With r²SCAN, we obtain for CuGaSi2O6 [R3] a V/N of 8.9 Å³/atom.
Calculations on the (11-20) surface of La2RuAlO6 [R-3] (8.3 Å film) with HSE06 yield a VBM depth below vacuum of 5.21 eV.